Computed values

the reaction SiIOCH(CH3)2* → CH3CH(CH3)O* + SiI* on Si-terminated C49-TiSi2(021) (axes a < c < b) was studied in rev-vdW-DF2 (remark: this method missed its lab check), where its activation barrier from the adsorbed reactant equals 0.38 eV.

A nearest-neighbor C_O–K_i pair in α-quartz silicon(IV) oxide (total spin moment of 1 μB in the 0 charge state and 0 μB in the -1 charge state) was studied in DFT (r2SCAN) (remark: such barriers missed their lab check, and real ones can be far lower), where its classical capture barrier from the configuration-coordinate curves (electron capture at charge 0) equals 0.91 eV, its Marcus capture barrier (electron capture at charge 0) equals 0.95 eV and its Marcus capture barrier (hole capture at charge -1) equals 1.08 eV.

A Bi_C center in cubic diamond (carbon) (1 × 10²⁰ cm⁻³ neutral defects, each with 1 unpaired spin) was studied in HSE06 (partly with r²SCAN force constants) + T-matrix and Boltzmann transport (remark: the same calculation in r2SCAN missed its lab check; leaves out scattering by the defect's spin or reorientation; from a small supercell, whose images affect the defect strongly), where its lattice thermal conductivity at 300 K (free paths limited by boundaries to 20 nm) equals 61.5 W/(m K), its lattice thermal conductivity at 300 K (free paths limited by boundaries to 100 nm) equals 159 W/(m K) and its lattice thermal conductivity at 300 K (free paths limited by boundaries to 1000 nm) equals 277 W/(m K).

Within PBEsol on HSE06 geometries, a nearest-neighbor Al_Zr–Ta_Zr pair in monoclinic zirconium oxide (space group P2_1/c, #14) (charge -1, spin 1/2, about C1 symmetry, nucleus: O with 3 Zr at 2.14 to 2.26 Å and 1 Ta at 2.21 Å, 2.21 Å from the atom with the most spin) is found to have an isotropic ¹⁷O hyperfine coupling a of 2.90 MHz, an axial ¹⁷O hyperfine coupling b (A∥ = a + 2b) of -1.82 MHz, a quadrupole coupling eQVzz/h of ¹⁷O of -1.49 MHz and a net spin on the atom (in its Voronoi cell) of 0.033 electrons.

Within DFT (r2SCAN), interstitial Be at the threading screw (c-type) dislocation in aluminium nitride (space group P6_3mc, #186) (screw dislocation, b = [0001], line parallel to b, lowest-energy core configuration found, 1 defect per 10.0 Å of dislocation length) is found to have a distance from Be to its nearest atom (at the core, charge 0) of 1.58 Å, a Löwdin charge of Be (at the core, charge 0) of 1.60 e, a distance of its best site from the core's centre (charge 0) of 1.1 Å and an excess Voronoi volume of its best site in the clean core (charge 0) of 1.7 %.

Vanadium replacing aluminum in zinc-blende aluminum monophosphide (space group F-43m, #216) was studied in r²SCAN with HSE06 band edges (remark: this method missed its lab check on levels), where its zero phonon line (electron capture at charge +1) equals 1.85 eV, its relaxation energy (electron capture at charge +1) equals 0.20 eV, its mean phonon energy (electron capture at charge +1) equals 47 meV, its lower bound on the Huang Rhys factor (electron capture at charge +1) equals 4.4, its classical barrier to nonradiative capture (electron capture at charge +1) equals 3.33 eV and its emission width at 300 K (electron capture at charge +1) equals 0.27 eV.

Within optB88-vdW//rev-vdW-DF2, MoF5 on CH3-precovered Mo(110) (7.1 CH3/nm²) (1.12 nm² surface supercell) (remark: the same calculation in rev-vdW-DF2 missed its lab check on clean surfaces; the layer rearranges into a higher form than its reference, and a lower one may exist) is found to have an adsorption energy (negative if bound) of -2.74 eV.

Within HSE06 on r²SCAN+rVV10 geometries, tetragonal (P42/nmc) HfO2 with Ag on 6.25% of the cation sites and compensating vacancies on 4.69% of the O sites (stress-free, one quasi-random Hf30Ag2O61 cell) (remark: not checked against measurements; the tetragonal cell is distorted, and is tetragonal only on average) is found to have a highest filled level relative to the polar Pca21 phase's (aligned at the anions) of 0.19 eV and a lowest empty level relative to the polar Pca21 phase's (aligned at the anions) of 0.58 eV.

A Ga atom (bonded to 4 O; 3.28 Å from the defect) at an O vacancy holding one H (charge -1; as H on metal; the missing O was bonded to 1 Ga and 3 Zn; nearest metals Zn at 1.5 Å, Ga at 1.7 Å, Zn at 2.0 Å, Zn at 2.3 Å and Ga at 3.5 Å) in amorphous In-Ga-Zn-O (In:Ga:Zn = 1:3:6) was studied in DFT (r2SCAN) (remark: not checked against measurements; a learned potential made the glass; metals trap two of the electrons, and in HSE06 such forms are almost never as stable as charge +1; without the cell's charged background, about 0.2 eV higher per unit of positive charge; with the core hole its sign may differ), where its initial-state Ga 1s binding-energy shift (relative to its element's mean in the defect-free film) equals -0.24 eV and its initial-state Ga 1s binding-energy shift (relative to the same atom without the defect) equals -0.04 eV.

the reaction Ir(MeCp)(cod)* → Ir(MeCp)* + cod* on Ir(211) precovered with 7.7 CO per nm² (1.82 nm² cell, cod: 1,5-cyclooctadiene) was studied in RPBE//rev-vdW-DF2 (remark: a lower path may have been missed; DFT didn't follow the whole path; the reactant is unbound in this method, so this means little), where its activation barrier from the adsorbed reactant equals 3.53 eV.

Vanadium replacing lanthanum in hexagonal lanthanum(III) oxide (space group P-3m1, #164) (total spin moment of 0 μB in the +2 charge state and 1 μB in the +1 charge state) was studied in HISS + one-dimensional multiphonon theory with HSE06 coupling (remark: the host also self-traps holes; such values missed their lab check badly, and real capture can be far faster), where its direct multiphonon capture cross-section at 300 K (hole capture at charge +1) equals 5.2e-19 cm².

The V_W–Cl complex in tungsten mononitride (space group Pm-3m, #221) (Cl environment: 3 W + 7 N, off-lattice host N) was studied in PBEsol on rescaled r²SCAN geometries (remark: not checked against measurements; the lowest interstitial has a host atom off its site, which may take a high barrier to reach; in the undisturbed crystal it would dissolve less, bind to vacancies much more strongly and perhaps move faster), where its binding energy of interstitial Cl to the vacancy (positive if they attract, without zero-point energy) equals 4.09 eV and its binding energy of interstitial Cl to the vacancy (positive if they attract, with zero-point energy from r2SCAN) equals 4.10 eV.